DFT results

[r2SCAN+rVV10] Cs2PtGe3 [P-62m]: E_f = -0.30 eV per atom
[r²SCAN] CaNiN [P4_2/mmc]: E_f = -0.76 eV per atom
[HSE06+D3] TlAl7P8S32 [I-4]: E_f = -0.61 eV per atom
[r²SCAN] Sc2Ir3Al9 [C2/c]: E_f = -0.90 eV per atom